A Ga atom (bonded to 5 O at 1.85 to 2.05 Å) in reduced-density amorphous InGaZnO₄ (ρ = 5.53 g cm⁻³) (defect-free, quenched sample 5) was studied in LAK on r2SCAN geometries (remark: such values missed their lab check; a learned potential made the glass), where its quadrupole coupling C_Q of ⁷¹Ga equals -22.1 MHz.